(1 1 1) Rh surface, 8.9 Å thick layer by PBE → specific surface energy 2.03 J m⁻²
(112̄0) MnAsO₃ surface (space group R3m), 8.2 Å thick layer by PET-OMat-S (machine-learned potential) → specific surface energy 0.50 J m⁻²
MoAl5 (space group P6322), (10-10) surface, 12.7 Å film by PBE (remark: doubtful: it includes the strain energy of another functional's geometry) → specific surface energy 1.92 J m⁻²
(1 1 0) RuCuAl₂ surface (space group P4/mmm), 8.6 Å thick layer by PET-OMat-S (machine-learned potential) → specific surface energy 1.66 J m⁻²
(112̄0) TlInS₂-III surface (space group P6₃/mmc), 9.6 Å thick layer by PET-OMAD-S (machine-learned potential) → specific surface energy 0.44 J m⁻²
(0 0 1) IrPd₂NiGe₂ surface (space group P4̄m2), 12.9 Å thick layer by PET-OMat-S (machine-learned potential) → specific surface energy 1.08 J m⁻²
(101̄0) wurtzite MgTe surface, 12.0 Å thick layer by LDA (remark: doubtful: it includes the strain energy of another functional's geometry) → specific surface energy 0.38 J m⁻²
HfZr (space group P-6m2), (11-20) surface, 6.3 Å film by r2SCAN (remark: doubtful: it includes the strain energy of another functional's geometry) → specific surface energy 1.89 J m⁻²